crystal  space group  case  functional  result
PtPdSe2S2  P-1  -  HSE03  calculated width of the largest electronic gap close to EF 0.978 eV; calculated E_LUMO − E_HOMO 0.978 eV
(11-20)-oriented InAlSe3 surface  R3c, rhombohedral  13.3 Å thick  HSE06@PBE  electron affinity 4.81 eV
InTe  P63/mmc  sheet, 1 layer  DFT-HSE06  E_vac − E_VBM 5.88 eV
Hf3ZrSe8  P2/m, monoclinic  -  DFT (LDA)  calculated E_LUMO − E_HOMO 0.107 eV